crystal & space group & method & computed bandgap energy [eV] \\
\hline
HfSnO4 & P21/c & DFT-r2SCAN & 2.4 \\
SnBeAg2S4 & I-4, #82 & G0W0 with spin-orbit coupling & 2.1 \\
Li2BaAl2O2N2 & P4/m & DD-r²SCANH with spin-orbit coupling & 3.0 \\
Cd4BeS5 & I-4 & G0W0 with spin-orbit coupling & 2.9 \\